Task: estimate the r2SCAN+rVV10 with HSE06 band edges result for a film of SrSb2O6 (10-12) (P-31m) on Ta3N5 (110) (Cmcm).
Answer: valence-band offset (SrSb2O6 minus Ta3N5) -2.14 eV and conduction-band offset (SrSb2O6 minus Ta3N5) 0.483 eV

Q: What does r2SCAN+rVV10 with HSE06 band edges give for a film of GeO2 (110) (P42/mnm) on BaTiO3 (11-20) (R3m)?
A: The valence-band offset (GeO2 minus BaTiO3) is -0.642 eV and the conduction-band offset (GeO2 minus BaTiO3) is -0.559 eV.

Q: What does r2SCAN+rVV10 with HSE06 band edges give for a film of GaAs (110) (F-43m) on ScAl3N4 (010) (Cm) [wurtzite (11-20)]?
A: The valence-band offset (GaAs minus ScAl3N4) is 2.05 eV and the conduction-band offset (GaAs minus ScAl3N4) is -1.68 eV.

Task: estimate the r2SCAN+rVV10 with HSE06 band edges result for a film of GeO2 (100) (P42/mnm) on TiPtGe (110) (F-43m).
Answer: valence-band offset (GeO2 minus TiPtGe) -2.91 eV and conduction-band offset (GeO2 minus TiPtGe) -0.660 eV

Task: estimate the r2SCAN+rVV10 with HSE06 band edges result for a film of NaCl (100) (Fm-3m) on Ga2AsP (001) (P-4m2) [zincblende (100)].
Answer: valence-band offset (NaCl minus Ga2AsP) -3.67 eV and conduction-band offset (NaCl minus Ga2AsP) 1.26 eV

Q: What does r2SCAN+rVV10 with HSE06 band edges give for a film of KTbS2 (10-14) (R-3m) on Ge (110) (Fd-3m) (remark: 4f levels left out)?
A: The valence-band offset (KTbS2 minus Ge) is -2.10 eV and the conduction-band offset (KTbS2 minus Ge) is 0.366 eV.

Task: estimate the r2SCAN+rVV10 with HSE06 band edges result for a film of PbF2 (111) (Fm-3m) on Al2O3 (0001) (R-3c).
Answer: valence-band offset (PbF2 minus Al2O3) -0.300 eV and conduction-band offset (PbF2 minus Al2O3) -3.07 eV

Task: estimate the r2SCAN+rVV10 with HSE06 band edges result for Fm-3m CaS(100) on Fm-3m LiF(100).
Answer: valence-band offset (CaS minus LiF) 5.07 eV and conduction-band offset (CaS minus LiF) -3.38 eV

Q: What does r2SCAN+rVV10 with HSE06 band edges give for I-42d CuGaS2(110) on I-42d CuAlS2(110)?
A: The valence-band offset (CuGaS2 minus CuAlS2) is 0.313 eV and the conduction-band offset (CuGaS2 minus CuAlS2) is -0.639 eV.

Task: estimate the r2SCAN+rVV10 with HSE06 band edges result for R-3m Bi2Se3(0001) on I4/mmm Sr4As2O(001).
Answer: valence-band offset (Bi2Se3 minus Sr4As2O) -0.944 eV and conduction-band offset (Bi2Se3 minus Sr4As2O) -2.47 eV

Q: What does r2SCAN+rVV10 with HSE06 band edges give for Pna21 MgSiN2(010) on Pnnm FeAs2(010)?
A: The valence-band offset (MgSiN2 minus FeAs2) is -1.61 eV and the conduction-band offset (MgSiN2 minus FeAs2) is 2.65 eV.

Q: What does r2SCAN+rVV10 with HSE06 band edges give for a film of PdS2 (001) (Pbca) on GaAs (110) (F-43m), coincidence cell 2?
A: The valence-band offset (PdS2 minus GaAs) is -0.0883 eV and the conduction-band offset (PdS2 minus GaAs) is -0.488 eV.

Q: What does r2SCAN+rVV10 with HSE06 band edges give for a film of ScAlN2 (010) (Pmc21) [wurtzite (10-10)] on BP (100) (F-43m)?
A: The valence-band offset (ScAlN2 minus BP) is -2.90 eV and the conduction-band offset (ScAlN2 minus BP) is -0.641 eV.

Task: estimate the r2SCAN+rVV10 with HSE06 band edges result for Cc Cu2SnS3(010) on P-4m2 Si3Ge(112) [diamond structure (110)].
Answer: valence-band offset (Cu2SnS3 minus Si3Ge) -0.108 eV and conduction-band offset (Cu2SnS3 minus Si3Ge) -0.330 eV

Task: estimate the r2SCAN+rVV10 with HSE06 band edges result for a film of NaH (100) (Fm-3m) on InSe (0001) (P63/mmc).
Answer: valence-band offset (NaH minus InSe) 0.494 eV and conduction-band offset (NaH minus InSe) 4.27 eV

Task: estimate the r2SCAN+rVV10 with HSE06 band edges result for a film of KLaO2 (10-14) (R-3m) on Cu2ZnSnS4 (001) (I-4).
Answer: valence-band offset (KLaO2 minus Cu2ZnSnS4) -1.81 eV and conduction-band offset (KLaO2 minus Cu2ZnSnS4) 1.99 eV

Q: What does r2SCAN+rVV10 with HSE06 band edges give for a film of NaLuS2 (10-14) (R-3m) on MoSe2 (0001) (P63/mmc), coincidence cell 2?
A: The valence-band offset (NaLuS2 minus MoSe2) is -0.404 eV and the conduction-band offset (NaLuS2 minus MoSe2) is 1.44 eV.

Task: estimate the r2SCAN+rVV10 with HSE06 band edges result for a film of SiS2 (010) (Ibam) on SrO2 (001) (I4/mmm).
Answer: valence-band offset (SiS2 minus SrO2) -1.01 eV and conduction-band offset (SiS2 minus SrO2) -1.84 eV

Task: estimate the r2SCAN+rVV10 with HSE06 band edges result for a film of RuIn3 (101) (P42/mnm) on P2O5 (100) (Pnma).
Answer: valence-band offset (RuIn3 minus P2O5) 6.46 eV and conduction-band offset (RuIn3 minus P2O5) -0.583 eV

Q: What does r2SCAN+rVV10 with HSE06 band edges give for a film of RuTe2 (100) (Pa-3) on ThOTe (001) (P4/nmm)?
A: The valence-band offset (RuTe2 minus ThOTe) is -0.264 eV and the conduction-band offset (RuTe2 minus ThOTe) is -0.105 eV.

Task: estimate the r2SCAN+rVV10 with HSE06 band edges result for a film of IrP3 (100) (Im-3) on BaSnO3 (100) (Pm-3m).
Answer: valence-band offset (IrP3 minus BaSnO3) 3.19 eV and conduction-band offset (IrP3 minus BaSnO3) 1.31 eV

Q: What does r2SCAN+rVV10 with HSE06 band edges give for Pm-3m SrTiO3(100) on P63/mmc WS2(0001)?
A: The valence-band offset (SrTiO3 minus WS2) is -1.45 eV and the conduction-band offset (SrTiO3 minus WS2) is 0.378 eV.

Task: estimate the r2SCAN+rVV10 with HSE06 band edges result for a film of CaTiO3 (001) (Pnma) on LaFeO3 (100) (Pnma).
Answer: valence-band offset (CaTiO3 minus LaFeO3) -1.03 eV and conduction-band offset (CaTiO3 minus LaFeO3) -0.766 eV

Task: estimate the r2SCAN+rVV10 with HSE06 band edges result for C2/c SrGa4O7(110) on Fm-3m BaO(100).
Answer: valence-band offset (SrGa4O7 minus BaO) -1.63 eV and conduction-band offset (SrGa4O7 minus BaO) -0.479 eV